Computed values

Compound; Space group; Method; Plasma energy ħω_p [eV]; RMS Fermi velocity [×10⁵ m/s]; Figure of merit ρ0λ [×10⁻¹⁶ Ω m²]; Minimum unscreened plasma frequency [eV]; Plasma frequency along the direction where it is highest [eV]; ρ × λ (best axis) [×10⁻¹⁶ Ω m²]
Cu₃Ag; P2₁/m; r2SCAN meta-GGA; 7.96; 10.3; 8.33; 7.89; 8.00; 7.87